Calculated properties

[rev-vdW-DF2] HLiO (P4/nmm), nanosheet, 1 monolayer: cleavage energy = 0.24 J/m2
[DFT-PBEsol] Al3InGa4As8 (R3m): atomic volume = 23.4 A^3/atom
[SevenNet-l3i5 (machine-learned potential)] rock salt BaSe, (110)-oriented surface, 14.1 Å thick: specific surface energy = 0.54 J/m2
[WC] Mg5ZnO6, (100) film, about 13 Å thick, with Cd for the outermost Mg: ionisation energy = 4.81 eV
[DFT-PBE] AlC2Ti (R-3m), B-on-C substitution (BC), 1-in-14 replacement: a = 3.090 Å, cell parameter along the c axis = 14.71 Å, average bond length at the dopant site (6 nearest neighbors) = 2.286 Å, per-atom volume change ΔV/V_0 = 1.162 %
[DFT-r2SCAN] BiK2NbO6 (Fm-3m) (remark: doubtful): calculated E_gap = 0.88 eV
[PBEsol+D3(BJ)] berndtite (S2Sn) (P-3m1), nanosheet, 2-layer stack: ionisation energy = 6.71 eV; vs experiment: S2Sn (P-3m1): ionisation energy 6.54 eV
[DFT-r2SCAN] NbO8Ti3 (Cmmm): average DOS within approximately ±0.4 eV of the Fermi level = 0.500 states/eV per atom
[DFT-r2SCAN] C3Ge2Pb (P3m1), B-on-Ge substitution (BGe) (site 2 of 2), 1-in-8 replacement: a = 3.338 Å, cell parameter along the c axis = 8.582 Å, average bond length at the dopant site (3 nearest neighbors) = 1.803 Å, per-atom volume change ΔV/V_0 = -4.279 %
[DFT-PBE] B1 CTa, (001)-oriented surface, 6.7 Å thick: mean distance to the closest neighbouring atom = 2.166 Å, slab thickness d between the centres of the outermost atoms = 4.656 Å, closest atom–atom distance = 2.087 Å
[MACE-MPA-0 (machine-learned potential)] CuIr (P4/mmm): atomic volume = 13.3 A^3/atom
[DFT-PBEsol] CoFe (R-3m), (10-10)-oriented surface, 3.6 Å thick: workfunction = 4.65 eV
[DFT-PBEsol] full-Heusler AlMn2V, (110)-oriented surface, 8.1 Å thick (remark: doubtful): magnetic moment per atom = 0.70 μB per atom
[DFT-PBE] Ge2MoSi2W (Cmmm), (100)-oriented surface, 4.7 Å thick: specific surface energy = 1.75 J/m2
[PET-OMat-S (machine-learned potential)] CoRu3 (Imm2), (100)-oriented surface, 5.3 Å thick: specific surface energy = 2.95 J/m2
[DFT-PBE] Ga2CS (R3m), (11-20) surface, 8.8 Å film: mean distance to the closest neighbouring atom = 2.082 Å, slab thickness d between the centres of the outermost atoms = 7.544 Å, closest atom–atom distance = 1.933 Å
[optB88-vdW] t-HfO2, (100)-oriented surface, 5.4 Å thick: calculated lowest direct bandgap = 2.667 eV; vs experiment: bulk HfO2 (phase not stated): smallest direct gap 5.9 eV
[HSE06@PBE] AlGaO3 (Cc), (010)-oriented surface, 8.4 Å thick: ionisation energy = 8.46 eV
[PBE+D3(BJ)] 3R-MoSSe (R3m): atomic volume = 18.3 A^3/atom
[DFT-PBE] Ti2TaVSi4 (Pmm2): a = 3.522 Å, lattice parameter b = 7.474 Å, cell parameter along the c axis = 4.436 Å
[DFT-PBE] Si2GeSn (R3m), Bi substituting for Sn, 1 in 7: substitution energy E_sub = 0.99 eV
[r²SCAN+D3(BJ)] HfSSe (P2/m), nanosheet, 1 monolayer: orientationally averaged effective hole mass (harmonic average) = 0.208 mₑ
[DFT-PBE] Cu (Fm-3m), (111) surface, 6.2 Å film (remark: doubtful): average DOS within approximately ±0.2 eV of the Fermi level = 0.357 states/eV per atom
[PBE+D3(BJ)] Janus PtSSe (P3m1), sheet, 3 layers (remark: doubtful): average DOS within approximately ±0.2 eV of the Fermi level = 0.151 states/eV per atom